Computed values

Cu7Pd2 (P-31m, No. 162), with the lattice vectors of Ni7Pd2 by optPBE-vdW => D(E) averaged from about 0.2 eV below to about 0.2 eV above EF 0.340 states/eV per atom
Ca2LaPt2PdPb3 (Amm2, No. 38) by LDA => D(E) averaged from about 0.2 eV below to about 0.2 eV above EF 0.561 states/eV per atom
Nb2Ti3V4 (P-3m1, No. 164), biaxially strained by -1% in the (0001) plane by HSE06 => D(E) averaged from about 0.2 eV below to about 0.2 eV above EF 0.744 states/eV per atom, strain-induced change in total energy 2.814 meV atom⁻¹, average in-plane stress (tensile positive) -2.672 GPa
Ta6AgAu (Pm-3, No. 200) by HSE06 => D(E) averaged from about 0.2 eV below to about 0.2 eV above EF 0.926 states/eV per atom
Hf3Ta3Si4 (Amm2), +2% uniaxial strain along [100] by LDA => D(E) averaged from about 0.2 eV below to about 0.2 eV above EF 0.316 states/eV per atom
PdNiInSn (P4mm), on the lattice of PdNiInBi by HSE06 => D(E) averaged from about 0.2 eV below to about 0.2 eV above EF 0.288 states/eV per atom, mean carrier speed at the Fermi energy 9.205 10⁵ m/s
NbNi (Pmma, No. 51), +2.4% [001] uniaxial strain by HSE06 => D(E) averaged from about 0.2 eV below to about 0.2 eV above EF 0.624 states/eV per atom
YTiZrIr2 (I-4m2, No. 119) by r²SCAN => D(E) averaged from about 0.2 eV below to about 0.2 eV above EF 0.812 states/eV per atom
MoCo5 (Cmmm), -1.5% biaxial strain in the (100) plane by BEEF-vdW => D(E) averaged from about 0.2 eV below to about 0.2 eV above EF 1.164 states/eV per atom, spin polarization near the Fermi level -40.03 %, maximum local spin moment 1.381 μ_B
Mn2CoSn (F-43m, No. 216), at p = 20 GPa by GGA-PBEsol => D(E) averaged from about 0.2 eV below to about 0.2 eV above EF 0.946 states/eV per atom, mean carrier speed at the Fermi energy 1.089 10⁵ m/s, spin polarization near the Fermi level 95.74 %, maximum local spin moment 2.578 μ_B
VSe (P6_3/mmc, No. 194) by LDA (remark: not the ground state) => D(E) averaged from about 0.2 eV below to about 0.2 eV above EF 1.093 states/eV per atom, mean carrier speed at the Fermi energy 2.245 10⁵ m/s, spin polarization near the Fermi level 63.27 %, maximum local spin moment 2.754 μ_B
Ti4TaAl5 (P4/mmm, No. 123), biaxially strained by -1.6% in the (001) plane by r²SCAN => D(E) averaged from about 0.2 eV below to about 0.2 eV above EF 0.690 states/eV per atom, strain-induced change in total energy 5.938 meV atom⁻¹, average in-plane stress (tensile positive) -3.663 GPa